DFT results

A vacancy of O next to a vacancy of O in monoclinic HfO2 (P21/c) (charge -3, spin 1/2, on the O site with 4 Hf at a mean 2.20 Å and the O site with 4 Hf at a mean 2.20 Å, about Ci symmetry, nucleus: Hf with 5 O at 2.09 to 2.38 Å, 3.17 Å from the atom with the most spin, mean of 2 alike) was studied in r2SCAN on HSE06 geometries (remark: hardly checked against measurements for such a metal; the orbital term is left out, and may be large; the isotropic part lacks core polarization), where its A_iso(¹⁷⁷Hf) equals 44.8 MHz and its axial part (A∥ − A_iso)/2 of the ¹⁷⁷Hf hyperfine tensor equals -3.65 MHz.
Substitutional C on the O site in HZO (HfZrO4) (Pc) (polar orthorhombic phase, Hf and Zr in alternate (001) planes, charge +3, spin 1/2, on the O site with 2 Hf and 2 Zr at a mean 2.19 Å, about C1 symmetry, nucleus: Hf with 7 O at 2.04 to 2.27 Å, 4.8 Å from the atom with the most spin) was studied in DD-PBE0 on HSE06 geometries (remark: the isotropic part lacks core polarization), where its A_iso(¹⁷⁷Hf) equals 12.4 MHz and its axial part (A∥ − A_iso)/2 of the ¹⁷⁷Hf hyperfine tensor equals 0.55 MHz.